1. surface reaction Al(CH₃)₃(ads) + PtF₆(ads) → Al(CH₃)₃F(ads) + PtF₅(ads) on Pt(111): rev-vdW-DF2 (remark: this method puts whole depositions too far uphill; a bond is so stretched that an adsorbate may be little more than its pieces) energy of reaction with all species adsorbed separately -1.95 eV